| Compound | Space group | Functional | Result |
|---|---|---|---|
| InSbSe3 | Cmc2_1 | r²SCAN+D3(BJ) | lowest zone-center optical phonon frequency (negative if imaginary) 32.67 cm-1 |
| TaCo2B2 | I4/mmm | LDA | near-Fermi-level density of states (DOS, window half-width ≈ 0.2 eV) 0.594 states/eV per atom |